DFT results

[DD-PBE0 on HSE06 geometries] GaN, Pt replacing Ga, charge 0, spin 3/2, about C3v symmetry, nucleus: Ga with 4 N at 1.93 to 1.95 Å, 3.21 Å from the atom with the most spin, mean of 6 alike: quadrupole coupling eQVzz/h of ⁶⁹Ga = -4.43 MHz, net spin on the atom (in its Voronoi cell) = 0.010 electrons